{"formula": "onefold-coordinated O dangling bond (one Si neighbour) near the interface of SiO2 on Si(001), model 3", "case": "at a depth of 5.4 Å in amorphous SiO2 from interface 1", "xc": "HSE06", "remark": "one site in one model; one charge is only metastable; this method missed its lab check", "(0/-1) charge transition level above the Si VBM [eV]": -0.10, "trap level depth Ec − Et for the 0/-1 transition, relative to Ec of silicon [eV]": 1.23, "(0/-1) charge transition level above the a-SiO2 VBM [eV]": 3.66, "EC − Et (0/-1, a-SiO2) [eV]": 3.81}